hybrid DFT (HSE06) gives a substitutional vanadium impurity at the Hf site (site 1 of 3) in monoclinic Hf3SnO8 [P2] (1 in 6) (remark: doubtful: it includes the strain energy of another functional's geometry) a substitution energy E_sub of 3.8 eV.

r²SCAN-L predicts that the neutral point defect Va_Y (4-fold site) in tetragonal Y5Ir4In [P4/mmm] (40-atom cell) has an average DOS within approximately ±0.4 eV of the Fermi level of 0.493 states/eV per atom.

DFT (PBEsol) predicts that the point defect Au_Cu in tetragonal SrCuGa2Al [I-4m2] (1 in 5) has an average DOS within approximately ±0.4 eV of the Fermi level of 0.367 states/eV per atom.

rev-vdW-DF2 gives monoclinic In2Ga2Se3Te [Pm] an atomic volume of 29 Å³/atom.

hybrid DFT (HSE06) gives the (100) surface of Y3Sc2InN6 [C2/m] (5.0 Å film) (remark: doubtful: it includes the strain energy of another functional's geometry) a surface energy γ of 3.0 J/m^2.

rVV10 predicts that the point defect Br_Se (site 1 of 2) in trigonal Ge3Se2Te [P3m1] (1 in 8) has a theoretical largest energy gap near the Fermi level of 0.495 eV and a theoretical E_LUMO − E_HOMO of 0.000 eV.

SCAN+rVV10 gives Ta2VO6 [P42/mnm] (remark: not the ground state) a largest atomic spin magnetic moment of 2.447 μB.

hybrid DFT (HSE06) predicts that CuBC4N4 [P-43m] has a theoretical largest energy gap near the Fermi level of 4.829 eV and a theoretical E_LUMO − E_HOMO of 4.829 eV.

PBEsol+D3 gives ZnAu2F8 [P21/c] a theoretical largest energy gap near the Fermi level of 1.662 eV and a theoretical E_LUMO − E_HOMO of 1.662 eV.

HISS gives the neutral point defect In_Ni in cubic Ni4CuIn [F-43m] (24-atom cell) (remark: not the ground state; doubtful) an average DOS within approximately ±0.4 eV of the Fermi level of 0.507 states/eV per atom.

DFT-LDA gives a sheet of Sb4Se3Te3 [Cm] (1 layer) (remark: doubtful: it includes the strain energy of another functional's geometry) a formation energy per atom of -0.1 eV/atom.

DFT (r2SCAN) predicts that the hexagonal Mg2PtSn(0001) surface [P6_3/mmc] (12.6 Å film) (remark: doubtful) has an E_vac − E_F of 2.6 eV.

DFT (r2SCAN) gives the orthorhombic Ag2HgSI2(100) surface [Cmc2_1] (20.3 Å film) an ionisation energy of 6.1 eV.

PET-MAD-S 1.6 (machine-learned potential) gives the point defect Lu_Sc (site 2 of 2) in tetragonal Sc8GeAs5 [I-4] (1 in 16) a substitution energy E_sub of 0.1 eV.

DFT (PBEsol) predicts that the rhombohedral TiW6(11-20) surface [R-3] (5.9 Å film) has an average DOS within approximately ±0.2 eV of the Fermi level of 1.179 states/eV per atom.

DFT (PBEsol) predicts that the tetragonal LaZn3Si(100) surface [I4mm] (6.2 Å film) has an average DOS within approximately ±0.2 eV of the Fermi level of 0.507 states/eV per atom.

DFT (r2SCAN) gives the point defect Si_Nb in cubic pyrochlore Ca2Nb2O7 (1 in 8) a total spin magnetic moment of the cell of 1 μB and a largest atomic spin magnetic moment of 0.208 μB.

BEEF-vdW predicts that rhombohedral Zn3Ga5 [R-3m] has an atomic volume of 18 Å³/atom.

DFT (r2SCAN) gives the (11-20) surface of HfPd2P2 [P-3m1] (7.8 Å film) an E_vac − E_F of 4.8 eV.

DFT (PBEsol) gives the neutral point defect Va_Ni (site 1 of 2) in hexagonal FePdNi6 [P-6m2] (24-atom cell) (remark: doubtful) a total spin magnetic moment of the cell of 20.42 μB.

hybrid DFT (HSE06) predicts that monoclinic MnSbO4 [P2/c] has a largest atomic spin magnetic moment of 3.493 μB.

rVV10 predicts that a sheet of monoclinic HfSbSe4 [C2/m] (4 layers) has an E_vac − E_F of 5.9 eV.

PET-OMat-S (machine-learned potential) gives trigonal Ta3NbIr2Al6 [P3m1] an incompressibility of 171 GPa.

hybrid DFT (HSE06) predicts that cubic YbPdBi [F-43m] has an average DOS within approximately ±0.4 eV of the Fermi level of 0.984 states/eV per atom.

DFT (r2SCAN) predicts that the orthorhombic ZnSn4(010) surface [Ccce] (11.8 Å film) (remark: doubtful) has an average DOS within approximately ±0.2 eV of the Fermi level of 0.390 states/eV per atom.

DFT (PBEsol) predicts that the hexagonal Ru5Ni3(11-20) surface [P-6m2] (4.0 Å film) has an average DOS within approximately ±0.2 eV of the Fermi level of 1.810 states/eV per atom.

hybrid DFT (HSE06) predicts that orthorhombic Ca2NbN3 [Cmc2_1] has a lattice constant a of 11.32 Å, a unit-cell parameter b of 6.699 Å and a unit-cell parameter c of 5.106 Å.

optB88-vdW predicts that TiMo2NbTe3Se5 [Pm] (remark: doubtful: it includes the strain energy of another functional's geometry) has a mixing enthalpy with respect to Pmm2 TiMo2NbSe8 and Pmm2 TiMo2NbTe8 of 12.54 meV atom⁻¹.

DFT (r2SCAN) predicts that the neutral point defect Va_Sc in rhombohedral Sc2GaAl2N5 [R-3m] (40-atom cell, from the pure elements) has a formation energy of 9.2 eV.

r²SCAN+rVV10 gives the tetragonal Mn2Ga5(100) surface [P4/mbm] (8.7 Å film) an E_vac − E_F of 4.2 eV.

r²SCAN+rVV10 predicts that monoclinic Ti4MoWSe2Te10 [Cm] has a ρ of 6.739 g cm⁻³, a mean distance to the closest neighbouring atom of 2.652 Å, a lattice constant a of 13.88 Å, a unit-cell parameter b of 10.91 Å, a unit-cell parameter c of 6.287 Å and a lattice angle β of the conventional cell of 99.46 degrees.

hybrid DFT (HSE06) predicts that the rhombohedral Sc2In2S(11-20) surface [R-3m] (7.0 Å film) (remark: doubtful: it includes the strain energy of another functional's geometry) has a surface energy γ of 0.9 J/m^2.